RPBE//r2SCAN+rVV10 gives the reaction F(g) → F(surface) on Au(100) slab, initially bare, with F surface coverage of 3.0 atoms per square nanometre (A = 1.34 nm² per surface cell) (remark: r2SCAN+rVV10 missed its lab check) a mean energy of reaction for building up this coverage from zero of -2.66 eV.

r2SCAN+rVV10 predicts that the reaction H(surface) + HBr(g) → Br(surface) + H2(g) on 4H-SiC(000-1), with one H on each top C atom, after replacing 9.2 H per nm² by Br (0.98 nm² cell) (remark: this method missed its lab check on metals; a rebuilt layer, which a real surface needn't reach; on the hexagonally stacked one of this polytype's two terraces) has a mean energy of reaction for building up this coverage from zero of 1.32 eV and a mean energy change of the reaction on going from 6.1 nm⁻² to this coverage of 2.34 eV.

rev-vdW-DF2//r2SCAN+rVV10 gives the reaction H2O(g) → O(surface) + H2(g) on Ta(110) slab, initially bare, with O surface coverage of 1.1 atoms per square nanometre (A = 0.92 nm² per surface cell) (remark: r2SCAN+rVV10 missed its lab check) a mean energy of reaction for building up this coverage from zero of -2.61 eV.

HSE06//r2SCAN+rVV10 gives the reaction O(surface) + 2 HBr(g) → 2 Br(surface) + H2O(g) on initially bare m-ZrO₂(1̄11) after substitution of 6.8 O/nm² by 2 Br per O removed (A = 1.33 nm² per surface cell) (remark: not checked against measurements; a rebuilt layer, which a real surface needn't reach) a mean energy change of the reaction on going from 5.3 nm⁻² to this coverage of 0.14 eV.